Computed values

Calculations on ReSSe (P-6m2) with PBE+D3(BJ) yield a volume per atom of 18 Å^3/atom.

With PBEsol, we obtain for β-MnNi (remark: not the ground state) a N(E) within ~0.4 eV of E_F of 0.840 states/eV per atom and a largest atomic spin magnetic moment of 3.300 μB.